Simulation summary

| Compound | Space group | Theory | Result | expt. |
|---|---|---|---|---|
| Al3GaTeSe3 | Cm | PET-OMAD-S+D3(BJ) (machine-learned potential) | G_VRH 20.30 GPa; E_Hill 51.06 GPa; Γ-point frequency of the computational cell's topmost phonon branch 442.6 cm-1 | - |
| ScYGeSiO7 | P1, no. 1 | SevenNet-0 (machine-learned potential) | G_VRH 50.65 GPa; E_Hill 134.4 GPa; Γ-point frequency of the computational cell's topmost phonon branch 938.4 cm-1; energy relative to the composition-weighted average of Y2GeSiO7 and Sc2GeSiO7 in their Cm forms -3.438 meV per atom; Hill-averaged Poisson ratio 0.327; polycrystalline P-wave velocity 6.995 km/s | - |
| Sc2TaNbO8 | P2 | MACE-MPA-0 (machine-learned potential) | G_VRH 65.41 GPa; E_Hill 173.0 GPa | - |
| Ru2CuSc3 | P-3m1, no. 164 | PET-MAD-S 1.6 (machine-learned potential) | G_VRH 48.06 GPa; E_Hill 127.0 GPa; Γ-point frequency of the computational cell's topmost phonon branch 254.0 cm-1; energy relative to the composition-weighted average of ScRu and ScCu in their Pm-3m forms -84.00 meV per atom; Hill-averaged Poisson ratio 0.321; polycrystalline P-wave velocity 5.187 km/s | - |
| Cs2TeSe2 | Cmc21 | MACE-MPA-0 (machine-learned potential) | G_VRH 5.75 GPa; E_Hill 14.77 GPa; Γ-point frequency of the computational cell's topmost phonon branch 203.4 cm-1; energy relative to the composition-weighted average of Cs2Te3 and Cs2Se3 in their Cc forms -30.86 meV per atom; Hill-averaged Poisson ratio 0.285; polycrystalline P-wave velocity 2.101 km/s | - |
| zinc-blende aluminum arsenide | - | MACE-MPA-0 (machine-learned potential) | G_VRH 35.29 GPa; E_Hill 93.09 GPa; elastic stiffness c11 114.8 GPa; elastic stiffness c12 71.04 GPa; elastic stiffness c44 48.63 GPa; Hill-averaged Poisson ratio 0.319 | shear modulus 42.4 GPa, Young's modulus 116 GPa, C11 120 GPa, C12 57.5 GPa (zincblende), C44 59.5 GPa (zinc blende, 300 K), Poisson's ratio 0.27 |
| InAl2B3Sb5As | P1, no. 1 | PET-OMat-S (machine-learned potential) | G_VRH 35.82 GPa; E_Hill 89.75 GPa; Γ-point frequency of the computational cell's topmost phonon branch 535.6 cm-1; energy relative to the composition-weighted average of Al2InB3Sb6 and Al2InB3As6 in their Cm forms -39.19 meV per atom; Hill-averaged Poisson ratio 0.253; Vickers hardness predicted by an empirical model 5.409 GPa | - |
| Ga3GdO6 | R3, no. 146 | MACE-MPA-0+D3(BJ) (machine-learned potential) | G_VRH 63.02 GPa; E_Hill 167.6 GPa; Γ-point frequency of the computational cell's topmost phonon branch 664.5 cm-1; Hill-averaged Poisson ratio 0.329; polycrystalline P-wave velocity 5.927 km/s; transverse acoustic velocity v_T in polycrystalline form 2.989 km/s | - |